Simulation summary

Compound, Symmetry, Functional, Result
CaGeS2, Pmc21, r2SCAN meta-GGA, average volume of calcium atoms by Bader partitioning 13.2 Å^3; average volume of germanium atoms by Bader partitioning 18.2 Å^3; average volume of sulfur atoms by Bader partitioning 26.6 Å^3
FeNi2Rh5 intermetallic, I4/mmm, r2SCAN meta-GGA, electric field gradient (EFG) V_zz at iron nuclei -0.96 ×10²¹ V/m²; asymmetry parameter of the electric field gradient at Fe 0.00; electric field gradient (EFG) V_zz at nickel nuclei -1.62 ×10²¹ V/m²; asymmetry parameter of the electric field gradient at Ni 0.00; magnitude of the Ni quadrupole coupling constant 6.35 MHz; highest-frequency Ni NQR line 3.18 MHz
CaNi2Sn2, C2/m, r2SCAN meta-GGA, Re ε_r at 633 nm wavelength -4.8; imaginary part of the dielectric constant at a wavelength of 633 nm 8.9
Sm2ZrS5 (samarium zirconium sulfide), Pnma, r2SCAN meta-GGA, average volume of samarium atoms by Bader partitioning 17.1 Å^3; average volume of zirconium atoms by Bader partitioning 12.4 Å^3; average volume of sulfur atoms by Bader partitioning 24.4 Å^3
PtIn6Ge2 (platinum indium germanide), P-62m, r2SCAN meta-GGA, electronic density of states at the Fermi level N(E_F) 0.40 per eV per atom
Ca6PdPt5 intermetallic, Cmmm, r2SCAN meta-GGA, average volume of calcium atoms by Bader partitioning 12.6 Å^3; average volume of palladium atoms by Bader partitioning 26.6 Å^3; average volume of platinum atoms by Bader partitioning 29.7 Å^3
Pr2TeS2, P-3m1, r2SCAN+rVV10, conduction-band density-of-states effective mass 0.88 m0; effective conduction band density of states (300 K) 2.1e+19 cm⁻³; energy separation to the next conduction band 1.27 eV; hole eff. mass 0.60 m0; hole DOS effective mass 0.55 m0; effective density of states in the valence band at room temperature 1e+19 cm⁻³
ThPt2Ge2 (thorium platinum germanide), P4/nmm, r2SCAN meta-GGA, Re ε_r at 633 nm wavelength 1.8; imaginary part of the dielectric constant at a wavelength of 633 nm 17